DFT results

Compound & Space group & System & Method & Remark & Result \\
\hline
InGaAl4P6 & Cm & - & DFT-r2SCAN & doubtful: it includes the strain energy of another functional's geometry & formation energy referenced to the Imm2 phases of GaAl2P3 and InAl2P3 3.892 meV per atom \\
LiSc2Ga2 & P4/mbm & (100) surface, 10.3 Å film & DFT-PBE & - & average DOS within approximately ±0.2 eV of the Fermi level 0.999 states/eV per atom \\
Ag1 P2 S6 Sc1 & P-31c, trigonal & freestanding sheet, layer count 2 & DFT-r2SCAN & - & electron band mass 2.86 m₀ \\
As1 Cu1 O6 Sr2 & Fm-3m, cubic & neutral O_i, periodic cell with 40 atoms & DFT-PBE & - & average DOS within approximately ±0.4 eV of the Fermi level 0.411 states/eV per atom \\